Calculations on neutral $\mathrm{Va_{C}}$ in trigonal Ge$_3$C (P3m1) (supercell of 36 atoms) with DFT (PBEsol) yield a mean outward shift of the defect site's first shell of neighbours of -0.244 Å and a largest shift of a host atom of 1.505 Å.